First-principles data

Cu1 V3 (Cmmm, no. 65) / PBEsol / theoretical band gap 0.00 eV
Hf1 Pt1 S6 Sn1 (P312, no. 149) / LDA / theoretical band gap 1.16 eV